First-principles data

formula  symmetry  system  functional  result
HfCo₄Ge₆  I4̄2m, tetragonal  -  MACE-MPA-0 (machine-learned potential)  elastic modulus C44 63.52 GPa; Poisson's ratio (Hill) 0.313; polycrystalline longitudinal sound velocity 5.141 km s⁻¹; polycrystalline transverse sound velocity 2.683 km s⁻¹; θD from the mean sound velocity 363.9 K
La₂ZrN₂Se₂  I4/mmm, tetragonal  -  PET-OMat-S+D3(BJ) (machine-learned potential)  elastic modulus C44 38.17 GPa; Poisson's ratio (Hill) 0.258; polycrystalline longitudinal sound velocity 5.292 km s⁻¹; polycrystalline transverse sound velocity 3.021 km s⁻¹; θD from the mean sound velocity 369.5 K
Zr₂In₂C  R3̄m, rhombohedral  -  PET-OMAD-S (machine-learned potential)  elastic modulus C44 8.03 GPa; Poisson's ratio (Hill) 0.358
Ba₂SrSn₂O₇  I4/mmm, tetragonal  -  SevenNet-l3i5 (machine-learned potential)  elastic modulus C44 55.45 GPa; Poisson's ratio (Hill) 0.259; polycrystalline longitudinal sound velocity 5.599 km s⁻¹; polycrystalline transverse sound velocity 3.195 km s⁻¹; θD from the mean sound velocity 422.2 K
CuIn3P2Te2  P-4m2  -  DFT-LDA  elastic modulus C44 34.53 GPa; Poisson's ratio (Hill) 0.319; polycrystalline longitudinal sound velocity 4.197 km s⁻¹; polycrystalline transverse sound velocity 2.163 km s⁻¹; θD from the mean sound velocity 240.4 K
PtCu₆  R3̄, rhombohedral  using the NiCu₆ cell parameters  PET-OMat-S (machine-learned potential)  elastic modulus C44 52.61 GPa; Poisson's ratio (Hill) 0.370; polycrystalline longitudinal sound velocity 5.081 km s⁻¹; polycrystalline transverse sound velocity 2.305 km s⁻¹; θD from the mean sound velocity 341.7 K
CdCr₂SnO₆  R3, rhombohedral  -  SevenNet-0 (machine-learned potential)  elastic modulus C44 60.19 GPa; Poisson's ratio (Hill) 0.330; polycrystalline longitudinal sound velocity 6.170 km s⁻¹; polycrystalline transverse sound velocity 3.107 km s⁻¹; θD from the mean sound velocity 457.5 K
Zr2MoSb  P4/mmm  -  PET-OMat-S (machine-learned potential)  elastic modulus C44 37.01 GPa; Poisson's ratio (Hill) 0.336; polycrystalline longitudinal sound velocity 4.789 km s⁻¹; polycrystalline transverse sound velocity 2.381 km s⁻¹; θD from the mean sound velocity 290.9 K
CdHgZnTe₃  P3m1, trigonal  -  DFT (PBEsol)  elastic modulus C44 14.19 GPa; Poisson's ratio (Hill) 0.336; polycrystalline longitudinal sound velocity 3.155 km s⁻¹; polycrystalline transverse sound velocity 1.567 km s⁻¹; θD from the mean sound velocity 164.6 K
Tl₂VSCl₅  I4mm, tetragonal  -  PET-MAD-S 1.6 (machine-learned potential)  elastic modulus C44 14.69 GPa; Poisson's ratio (Hill) 0.258; polycrystalline longitudinal sound velocity 2.809 km s⁻¹; polycrystalline transverse sound velocity 1.605 km s⁻¹; θD from the mean sound velocity 180.6 K
Rb₂NaBi  P6₃/mmc, hexagonal  -  PET-MAD-S 1.6 (machine-learned potential)  elastic modulus C44 8.03 GPa; Poisson's ratio (Hill) 0.183; polycrystalline longitudinal sound velocity 2.454 km s⁻¹; polycrystalline transverse sound velocity 1.529 km s⁻¹; θD from the mean sound velocity 142.1 K
RbBe₄As₂P  C2/m, monoclinic  -  SevenNet-0 (machine-learned potential)  elastic modulus C44 18.99 GPa; Poisson's ratio (Hill) 0.303; polycrystalline longitudinal sound velocity 4.419 km s⁻¹; polycrystalline transverse sound velocity 2.349 km s⁻¹; θD from the mean sound velocity 301.1 K
Hf₃Zr₃CoSb₂  P6̄2m, hexagonal  -  PET-OMat-S (machine-learned potential)  elastic modulus C44 72.69 GPa; Poisson's ratio (Hill) 0.281; polycrystalline longitudinal sound velocity 4.459 km s⁻¹; polycrystalline transverse sound velocity 2.460 km s⁻¹; θD from the mean sound velocity 295.6 K
Ba2InAl  R3m  -  PET-OMat-S (machine-learned potential)  elastic modulus C44 0.97 GPa; Poisson's ratio (Hill) 0.206
Mg₄Pt₃Cd  P4/mmm, tetragonal  -  PET-OMat-S (machine-learned potential)  elastic modulus C44 61.77 GPa; Poisson's ratio (Hill) 0.330; polycrystalline longitudinal sound velocity 3.870 km s⁻¹; polycrystalline transverse sound velocity 1.948 km s⁻¹; θD from the mean sound velocity 253.0 K
CoPd3Ge2  P3m1  -  PET-OMat-S (machine-learned potential)  elastic modulus C44 36.97 GPa; Poisson's ratio (Hill) 0.417; polycrystalline longitudinal sound velocity 4.145 km s⁻¹; polycrystalline transverse sound velocity 1.562 km s⁻¹; θD from the mean sound velocity 215.6 K